With r2SCAN+rVV10, we obtain for AlNO4 [P-1] a magnetic moment of 0.00 μ_B/atom.

With r2SCAN+rVV10, we obtain for GeS3 [Pnma] an average volume per atom of 27.1 Å^3/atom.

Calculations on manganese(IV) oxide (MnO2) [Pbcn] with r2SCAN+U yield a magnetic moment of 0.00 μ_B/atom.

As measured, SrCu2O2 (I41/amd) has a density of 5.51 g/cm³ (single crystal, direct density measurement). Calculations on SrCu2O2 [I41/amd] with DFT-r2SCAN yield a ρ of 5.61 g/cc and an atomization energy per atom of 4.58 eV/atom.

Calculations on ErNi2ScO5 [Cmc21] with r2SCAN+U yield a ΔE_f of -2.73 eV/atom.

Calculations on NiScAlS4 [P21/m] with r2SCAN+rVV10 yield a ΔE_f of -1.32 eV/atom.

Calculations on Sn2GeAs4 [I-42m] with r2SCAN+rVV10 yield a ρ of 5.49 g/cc, a formation energy ΔE_cp relative to the most competing phases of 43 meV per atom and an atomization energy per atom of 3.36 eV/atom.

Calculations on InSn2Te [P-3m1] with r2SCAN+rVV10 yield a ΔE_f of -0.20 eV/atom.

Calculations on LiBeSc5V2N8 [P3m1] with DFT-r2SCAN yield a bulk modulus of 216 GPa.

With DFT-r2SCAN, we obtain for Hf3IrC2 [P63/mmc] a magnetic moment of 0.00 μ_B/atom.

With r2SCAN+rVV10, we obtain for C3Sb5As [P-1] an average volume per atom of 23.7 Å^3/atom.

Calculations on Cu3MoO3 [P21/m] with DFT-r2SCAN yield a ρ of 6.37 g/cc, a formation energy ΔE_cp relative to the most competing phases of 54 meV per atom, an atomization energy per atom of 4.83 eV/atom and a N(E_F) of 0.15 per eV per atom.

Calculations on MgTi3O6 [Ia-3] with DFT-r2SCAN yield a ΔE_f of -3.17 eV/atom.

With DFT-r2SCAN, we obtain for Sr2Mg3S5 [P3] a ΔE_f of -1.89 eV/atom.

With DFT-r2SCAN, we obtain for Mo4B [P42/mnm] a ΔE_f of -0.15 eV/atom.

With DFT-r2SCAN, we obtain for Sr3Ca2HgO6 [C2/m] (spin-unpolarized) a ρ of 5.72 g/cc and an atomization energy per atom of 4.85 eV/atom.